Within DFT (PBEsol), Au3Cu2 in P-3m1 (+1.2% uniaxial strain along [11-20]) (remark: doubtful) is found to have a strain energy per atom of -0.368 meV/atom.
Within SevenNet-l3i5 (machine-learned potential), TaCoRh6 in P4/mmm is found to have a mean atomic volume of 14 Å^3/atom.
BaAg2O2 in I41/amd was studied in DFT (r2SCAN), where its electron band mass equals 0.89 m_0.
Within DFT (r2SCAN), In2AlP3 in I4/mmm (on the lattice of In2AlAs3) is found to have a mean nearest-neighbour distance of 2.670 Å and an average distance from the P site to its 6 nearest neighbors of 2.781 Å.
CdHgMgSe₃ in P3m1, No. 156 was studied in DFT (PBEsol), where its calculated direct band gap equals 0.219 eV.
Within SCAN, TiW₅N₆ in P3m1, No. 156 is found to have a calculated band gap of 0.0 eV.
Within HSE06+D3(BJ), C₉H₅N in P1̄, No. 2 (at 2 GPa) (remark: doubtful) is found to have an electron band mass of 2.25 m_0.
Within DFT (r2SCAN), GeSb₂S₄ in R3m, No. 160 is found to have a calculated direct band gap of 0.209 eV.
Ir₃Fe in P6₃/mmc, No. 194 was studied in DFT (r2SCAN) (remark: not the ground state), where its net spin moment equals 0.8 μB/atom.
Within DFT (PBEsol), Al₂NiCo in Fm3̄m, No. 225 is found to have an electronic DOS in a window of about ±0.2 eV centered on the Fermi energy of 0.722 states/eV per atom, a spin polarization P close to the Fermi level of -10.24 % and a maximum local spin moment of 0.244 μ_B.
Within vdW-DF, scheelite-type zirconium germanate is found to have an electron band mass of 1.01 m_0.
Al₂CoFe₄ in R3̄m, No. 166 was studied in DFT (r2SCAN) (remark: doubtful), where its formation energy equals -0.2 eV per atom.